{"compound": "methyl-functionalized amorphous SiO2 (model of SiOCH) with 2.8 Si-CH3/nm² and 1.4 OH/nm²", "system": "reaction [C4H9O3P]H* + MoO2Cl2 → [C4H9O3P]MoO2Cl* + HCl at a full inhibitor layer of butylphosphonic acid (bound by BuPO3H2 + OH* → PC4H10O3* + H2O; 0.7 per nm²), 1.45 nm² cell, gas at 10 Pa", "method": "transition-state theory on HSE06-D3(BJ)//r2SCAN+rVV10", "remark": "not checked against measurements; from a constrained structure, not a true saddle; one patch of a glass that a learned potential made; the constraint may raise the top; the slab may have a lower form; with estimated vibrations", "log10 of the net rate per site in s⁻¹ at 250 °C, for this reaction in the absence of competing ones": 3.3, "log10 of the net rate per site in s⁻¹ at 400 °C, for this reaction in the absence of competing ones": 2.6, "log10 of the net rate per site in s⁻¹ at 550 °C, for this reaction in the absence of competing ones": 2.1}
{"compound": "indium gallium zinc oxide", "space_group": "P2/m, monoclinic", "system": "Li on the Zn site (Li_Zn), with its cations ordered, net spin 2 μB at charge +1 and 1 μB at charge 0", "method": "HSE06 + one-dimensional multiphonon theory", "remark": "the carrier changes its orbital on the way; from an extrapolated curve; such values missed their lab check badly, and real capture can be far faster", "direct multiphonon hole capture cross-section at room temperature, charge state 0 [cm²]": 7.7e-17, "direct multiphonon hole capture cross-section at 150 K, charge state 0 [cm²]": 8.9e-18, "direct multiphonon hole capture cross-section at 450 K, charge state 0 [cm²]": 2.1e-16, "hole capture coefficient C_p at room temperature by direct multiphonon capture, initial charge state 0 [cm³/s]": 6.3e-10, "apparent activation energy E_σ for hole capture at charge 0, from the cross-section near 300 K [eV]": 0.07}
{"compound": "C adatom overlayer on Ru(10-15)", "system": "1.35 nm² cell", "method": "RPBE//rev-vdW-DF2", "remark": "lies above a mixture of thinner and denser layers in rev-vdW-DF2", "integral formation energy per adsorbate at 5.9 nm⁻², CH4(g)/H2(g) references [eV]": 1.63}
{"compound": "MoCpCl2 adsorbed on Mo(110)", "method": "rev-vdW-DF2", "remark": "some starts fell apart, so it may be short-lived", "shortest Mo(adsorbate)–Mo(surface) bond length [Å]": 2.64, "shortest interfacial Cl–Mo bond, adsorbate Cl to surface Mo [Å]": 2.58, "longest Mo-C bond length in the adsorbate [Å]": 2.36, "longest C-C bond length in the adsorbate [Å]": 1.44, "longest Mo-Cl bond length in the adsorbate [Å]": 2.86}
{"compound": "vitreous HfO2", "system": "reaction Hf-O + H2O → Hf-OH + H-O of one molecule with one Hf-O bond, at one 2.2 Å bond picked as typical, with the attacked Hf bonded to 6 O, and the leaving O to 4 Hf at angles of 99°, 102° and 105° to the bond", "method": "r2SCAN+rVV10", "remark": "this method missed its lab check on reaction energies; a learned potential made the glass; other bonds change too; the search is unsure in glasses with a metal; the attacked bond doesn't fully break", "net reaction energy E_rxn (reference: molecule in vacuum and empty glass matrix, negative values favorable) [eV]": 1.01}
{"compound": "SiH2Cl2 over fluorinated c-In2O3(111) (bixbyite, 3.4 F_br per nm²)", "system": "coverage 0.56 per nm², reacted: split into SiH2Cl (on O) and Cl (on In), 1 Si-Cl bond opened", "method": "ωB97M-V//r2SCAN+rVV10", "remark": "not checked against measurements; other products may be lower", "energy of reactive adsorption from the gas phase, negative for exothermic adsorption [eV]": -1.85}
{"compound": "In-Zn-O in the amorphous phase (In:Zn at. ratio 1:2)", "system": "O atom (neighbours Zn at 2.02 Å (which has 4 O), Zn at 2.06 Å (4 O), Zn at 2.09 Å (4 O), In at 2.12 Å (5 O); 2.34 Å from the defect) at an O vacancy (charge +2; the missing O was bonded to 3 In and 2 Zn; nearest metals Zn at 2.2 Å, In at 2.4 Å, In at 2.4 Å, Zn at 2.4 Å and In at 2.6 Å)", "method": "LAK ΔSCF on r2SCAN geometries", "remark": "not checked against measurements; a learned potential made the glass; without the cell's charged background, about 0.2 eV higher per unit of positive charge", "ΔBE(O 1s) relative to the O mean in the defect-free film [eV]": 0.56}
{"compound": "Pca21-phase HfO2 with Zr on 75% of cation sites, the Zr dopants taking adjacent cation planes normal to the polar phase's c axis in succession", "system": "stress-free, Zr24Hf8O64 cell, uniform polarization reversal with oxygen crossing the cation planes, through Pbcm", "method": "HSE06 on r2SCAN+rVV10 geometries", "remark": "not checked against measurements", "energy barrier for polarization reversal [meV per formula unit]": 173.0}